Calculated properties

## Zr–Bi pair (neutral atoms, isolated), different orbitals for different spins, lowest state found
scalar-relativistic r²SCAN results
number of excess majority-spin electrons at a distance of 1.5 Å: 3
number of excess majority-spin electrons at a distance of 1.6 Å: 3
number of excess majority-spin electrons at a distance of 1.8 Å: 3
number of excess majority-spin electrons at a distance of 2 Å: 3
number of excess majority-spin electrons at a distance of 2.2 Å: 1
number of excess majority-spin electrons at a distance of 2.4 Å: 1

## aqueous cleavage of the Si-F bond of SiF3-F by HO2⁻ (keeping its O-O bond), 3 additional explicit water molecules, 1 M etchant, associative mechanism
LC-ωPBE-D3(BJ)/SMD//B3LYP-D4 results
remark: this method missed its lab check
Δ‡G at 25 °C (greatest increase from the reactants or any preceding local minimum, counting those off the path): 64.6 kJ/mol
log10 of the pseudo-first-order Eyring rate constant per bond in s⁻¹ at 25 °C and 1 mol/L etchant: 1.5

## lanthanum- and fluorine-doped TiO2 of the α-PbO2 type (1 La in place of titanium and 1 F in place of oxygen in 8 formula units), lowest in energy of the arrangements tried, cell shape and volume relaxed, space group P1
r²SCAN+rVV10 results
remark: not checked against measurements; the α-PbO2-type cell is partly reconstructed; the α-PbO2-type cell's phonons weren't tested
lattice constant along the shortest axis: 4.700 angstrom
second-longest lattice constant: 4.970 angstrom
largest lattice constant: 5.551 angstrom
V_cell/Z: 32.33 Å^3
largest atomic shift from an ideal position: 1.02 angstrom

## O vacancy with added H near the interface of amorphous HfO2 on monolayer WSe2, 2.0 Å into the a-HfO2 from interface 1
HSE06+D3(BJ) results
remark: one site in one model; the passivant doesn't stay bonded at the defect; a nearby site is lower; a lower state of another sort isn't counted; includes a wider rearrangement of the stack; an unsure charge correction; this method missed its lab check
trap energy above the valence band of 1L WSe2, +3/+1 transition: 0.88 eV

## gaseous SiCpH2⁻, singlet, rearranged, anion of: (cyclopentadienyl)dihydridosilicon
ωB97X-D3(BJ) results
Si-C distance (min.): 2.071 angstrom
Si-H distance (min.): 1.547 angstrom

## amorphous Zr2Al2O7, reaction Al-O + H2O → Al-OH + H-O of one molecule with one Al-O bond, at one 1.82 Å bond picked as typical, with the attacked Al bonded to 5 O, and the leaving O to 1 Al and 2 Zr at angles of 108° and 136° to the bond
r²SCAN on r²SCAN+rVV10 geometries results
remark: barely checked against measurements; a learned potential made the glass; other bonds change too; probably about 0.2 eV too low, to judge by coupled cluster on molecules; the search is unsure in glasses with a metal; includes the molecule's move from another atom, where it may react more easily; next to no barrier is left with zero-point energy; the attacked bond doesn't fully break; a higher saddle may lie on the way
activation energy Ea from the lowest-energy pre-reaction state at the bond: 0.10 eV

## amorphous oxide of In and Zn in the atomic ratio 1:2, In atom (neighbours O at 2.07, 2.08, 2.14, 2.15 and 2.17 Å; nearest metal Zn at 2.94 Å; 4.42 Å from the defect) at an O vacancy (charge +1; the missing O was bonded to 1 In and 3 Zn; nearest metals Zn at 1.9 Å, Zn at 2.5 Å, In at 2.5 Å, Zn at 2.7 Å and Zn at 3.0 Å)
HSE06 on r²SCAN geometries results
remark: not checked against measurements; a learned potential made the glass; this method's Ga and In couplings were 30 to 70% too small in two measured radicals; the isotropic part lacks core polarization; this form is never the stable one in HSE06
isotropic ¹¹⁵In HFCC: -2.9 MHz
weakest principal hyperfine coupling to the indium-115 nucleus: -0.5 MHz
¹¹⁵In A-tensor principal value (middle by absolute value): -3.9 MHz
¹¹⁵In hyperfine coupling tensor principal component (largest in magnitude): -4.2 MHz

## α-Ga2O3 in R-3c, interstitial Li
HSE06 + a hydrogenic model with r²SCAN's band mass results
remark: a lower state may be missing; the host's gap may be too narrow; this method missed its lab check
ε(0/1+) − Ev: 4.62 eV
Ec − ε(0/1+): 0.02 eV

## a free-standing (100) film of 6 cation layers cut from polar orthorhombic (Pca21) Hf0.5Zr0.5O2, polar axis c, Hf and Zr in alternate planes, at -3% biaxial strain, bare
r²SCAN on r²SCAN+rVV10 geometries results
remark: not checked against measurements
surface energy per unit area (mean of both faces, relative to the equally strained crystal): 1.66 J m-2
energy difference ΔE relative to the undeformed monoclinic (P21/c) bulk crystal: 561.6 meV per cation
ΔE_bulk of the parent crystal at the same strain vs. the strain-free m-phase (P21/c): 148.0 meV per cation
electron potential energy in vacuum outside the positive polar surface minus that outside the negative one: -0.18 eV

## the gas-phase ion-pair formation e⁻ + SiH2Cl → SiHCl⁺ + H⁻ + e⁻
B2GP-PLYP-D3(BJ)//ωB97X-D3(BJ) results
remark: not checked against measurements
0 K thermochemical limit for the reaction: 11.01 eV

## gas-phase reaction Si(CH3)2(N(CH3)2)2 + Si(O)(OSiH3)3 → Si(CH3)2(N(CH3)2)(N(CH2)(CH3)) + Si(OH)(OSiH3)3, second reactant: a molecular model of a non-bridging oxygen, which is an Si-O radical; surface modeled: silica
PW6B95-D3(BJ)//ωB97X-D3(BJ) results
remark: not checked against measurements
ΔHr(T = 298 K): -127.5 kJ/mol

## Sc-doped polar orthorhombic ZrO2 (Pca2₁) with Sc on 6.25% of cation sites and charge-compensating vacancies on 1.56% of O sites, in-plane cell vectors of the polar phase's (001) plane scaled by +1% biaxial strain, own orientation of lowest energy, one special quasi-random Zr30Sc2O63 cell
r²SCAN+rVV10 results
volume per cation: 34.18 Å^3
average biaxial film stress σf (compressive negative): 2.4 GPa

## hydroxylated anatase TiO2 (001) facet with 4.7 singly coordinated OH groups per nm², C atom (in C5H16NSi, which has no bond to the surface; bonded to 3 H and Si; C-Si 1.86 Å) of reacted SiMe3(NMe2) (turned into C5H16NSi (with H from the slab, with no bond to the surface)), adsorbed at a surface density of 0.78 × 10¹⁴ per cm²
r²SCAN ΔSCF on r²SCAN+rVV10 geometries results
remark: its lab check passed, but had no case like this; the real surface's full reconstruction is left out; other products may be lower
carbon 1s ionisation energy referred to the adsorbate-free surface's vacuum level after calibration against a single measured line: 291.04 eV

## the gas-phase dissociation AsO2F → AsOF + O
PBE0-D3(BJ)//ωB97X-D3(BJ) results
remark: not checked against measurements
bond dissociation energy at 0 K: 2.59 eV

## bare Ru(0001), reaction Ru(tmm)(CO)3 → Ru(tmm)(CO)2* + CO* (Ru(tmm)(CO)3 = tricarbonyl(trimethylenemethane)ruthenium) at a full inhibitor layer of 2,2,6,6-tetramethyl-3,5-heptanedione (enol) (bound by Hthd → C11H19O2* + ½ H2; 1.9 per nm²), less one molecule per cell,, 1.57 nm² cell, gas at 10 Pa
transition-state theory on r²SCAN+rVV10 results
remark: not checked against measurements; the inhibitors move aside, over an unknown barrier; with estimated vibrations
log10 of the backward rate constant (s⁻¹) at 250 °C: 10.1
log10 of the reaction probability per surface collision at 250 °C: 0.0

## second intermediate in the aqueous cleavage of the Si-O bond of Si(OSiH3)2Cl-OSiH3 (a cluster model of SiO2) by water, 3 further explicit waters, in pure water, associative path; at this point: adduct
ωB97M-V/SMD//B3LYP-D4 results
Wiberg bond index of the Si–O bond to the leaving group: 0.53
q_IAO(central Si): 1.80 e
intrinsic atomic orbital (IAO) charge of the departing oxygen: -0.99 e

## clean (111) surface of bixbyite In2O3, reaction InCl3* + PMe3(g) → InCl3(PMe3)* at a top In atom (originally bonded to 5 O), cell area 1.78 nm²
HSE06-D3(BJ)//r²SCAN+rVV10 results
remark: not checked against measurements; a state may be metastable; the last uptake includes an O atom's return to its site
reaction energy of the ligand uptake step: -1.14 eV

## the gas-phase dissociative electron attachment e⁻ + SiCpCl2 → SiCpCl⁻ (rearranged) + Cl
r²SCAN-D4//ωB97X-D3(BJ) results
remark: not checked against measurements
0 K thermochemical limit for the reaction: 2.10 eV

## NH2-for-Se substitution in a suspended 2H-WSe2 monolayer
HSE06 results
remark: such values missed their lab check
ε(0/1+) − Ev: 1.21 eV
Ec − ε(0/1+): 0.86 eV
position of the +1/0 defect transition level relative to E_vac: -4.26 eV

## aqueous [Si(C9H6NO)(OH)3] complex, trigonal bipyramidal, singlet, ligand bound by 1 phenolic O and 1 ring N; ligand, in any protonation state: 8-hydroxyquinolinate
ωB97M-V/SMD//B3LYP-D4 with no outer waters results
E(HOMO): -8.469 eV
LUMO eigenvalue (state may have diffuse character): -0.131 eV
solvation energy ΔE_solv in implicit solvent: -64.4 kJ/mol
magnitude of the dipole moment: 6.18 D

## NiAl in Pm-3m, Ni on Al's site paired with one Al vacancy
RPBE + transition-state theory with r²SCAN vibrations results
remark: the same calculation in r2SCAN missed its lab check on diffusion in compounds; its lowest form is Ni vacancy plus 2 × Ni on Al's site
base-10 logarithm of the defect diffusivity in cm²/s at 300 °C: -18.0

## gas-phase dissociation Ru(allyl)(CO)2⁺ → Ru(CO)2⁺ + allyl
ωB97M-V//ωB97X-D3(BJ) results
remark: not checked against measurements
dissociation energy (T = 0 K): 3.21 eV

## hexagonal Ga1 Y1 Zn1 in P63/mmc, after r2SCAN structural relaxation
LAK results
⟨vF⟩: 6.19 ×10⁵ m/s

## *CHCCH + *O → *CHCC + *OH on Mo(321)
harmonic transition-state theory on rev-vdW-DF2 results
remark: this method missed its lab check on barriers
base-10 logarithm of the per-site forward rate constant in s⁻¹ at 200 °C and unit coverages: -0.5
base-10 logarithm of the per-site forward rate constant in s⁻¹ at 300 °C and unit coverages: 1.9
base-10 logarithm of the per-site forward rate constant in s⁻¹ at 400 °C and unit coverages: 3.6
common logarithm of the rate constant of the back reaction in s⁻¹ per site, at 300 °C and unit coverages: 4.1

## aqueous cleavage of the Si-H bond of Si(AsH2)(SiH3)(OH)-H (a cluster model of silicon with arsenic) by HF2⁻, 3 additional explicit water molecules, 1 M etchant, associative mechanism
PBE0-D3(BJ)/SMD//B3LYP-D4 results
remark: this method missed its lab check
free energy of activation ΔG_act (25 °C, max. rise from reactants or any prior minimum): 54.5 kJ/mol
log10 of the pseudo-first-order Eyring rate constant per bond in s⁻¹ at 25 °C and 1 mol/L etchant: 3.2

## cyclo[CH2CH2CH2CH2CH2] adsorbed on Si-terminated C49-TiSi2(021) (axes a < c < b)
rev-vdW-DF2 results
zero-point energy change on adsorption (ΔZPE): 0 eV
Bader charge on the adsorbate (net): -0.06 e
adsorption-induced work function shift Δφ for a surface area of 1.36 nm² per adsorbate: -0.08 eV
highest-frequency harmonic mode of the adsorbate: 2992 cm-1

## InGaZnO4 in P2/m, vacancy of O next to a vacancy of Zn, with its cations ordered, on the O site with 2 Ga + 2 Zn neighbours at a mean 1.99 Å, net spin 0 μB at charge +2 and 1 μB at charge +1, in a metastable form at charge +1
HSE06 results
remark: one charge is never the lowest (negative U)
mass-weighted structural difference ΔQ = (Σ mi ΔR_i²)^½ between charge states +2 and +1: 4.13 amu^½ Å
largest atom displacement on changing charge state, +2/+1: 0.32 angstrom

## gas-phase reaction As(iPr)Cl2 → AsCl2 + iPr
a collision-limit estimate on ωB97M(2)//PBE0-D3(BJ) results
remark: not checked against measurements
maximum possible log10 k∞ at 200 °C, k∞ in s⁻¹: -8.5
maximum possible log10 k∞ at 300 °C, k∞ in s⁻¹: -3.6
maximum possible log10 k∞ at 400 °C, k∞ in s⁻¹: -0.2

## diamond cubic Si, zirconium interstitial (Zr(i)), total magnetization (μB): 3 for q = +1, 2 for q = 0
HSE06 results
remark: the spin is unsure
mass-weighted structural difference ΔQ = (Σ mi ΔR_i²)^½ between charge states +1 and 0: 0.80 amu^½ Å
largest atom displacement on changing charge state, +1/0: 0.04 angstrom

## β-Si3N4(0001) surface with OH and NH densities of 6.0 and 6.0 nm⁻², respectively, reaction MoO2Br2 → MoO2Br2(HO)* (in which the surface's Si-O bond parts, with what it took from the surface in brackets), cell footprint 1.50 nm², gas pressure set to 10 Pa
transition-state theory on HSE06-D3(BJ)//r²SCAN+rVV10 results
remark: r2SCAN+rVV10 missed its lab check on sticking probabilities; the slab has a lower form; with estimated vibrations
common logarithm of the forward reaction rate coefficient (per second, from the adsorbed state) at 250 °C: -1.4

## regular Si-Si bond with added NH near the interface of SiO2 on Si(001) (model 3), at a depth of 1.6 Å in the Si from interface 1
r2SCAN results
remark: one site in one model; this method missed its lab check
N-H bond distance, charge state 0: 1.014 angstrom
harmonic N-H stretch wavenumber, charge state 0: 3509 cm-1
anharmonic N-H stretch wavenumber, charge state 0: 3359 cm-1
N-D stretch frequency in the harmonic approximation, charge state 0: 2564 cm-1
anharmonic N-D stretch wavenumber at charge state 0: 2484 cm-1

## near-interface H interstitial in Si4O5N2/Si(001), interface 2, 8.2 Å deep in Si, 2 bonded Si neighbours when charged +1, 1 when charged -1
HSE06 results
remark: one site in one model
spin-only total magnetic moment of the supercell, charge state 0: 1 μB
d_min of the H atom (bond to Si, q = 0): 1.635 angstrom
IAO charge of the H atom, charge state 0: -0.11 e
maximum Hirshfeld spin moment on a single atom (Si), charge state 0: 0.19 μB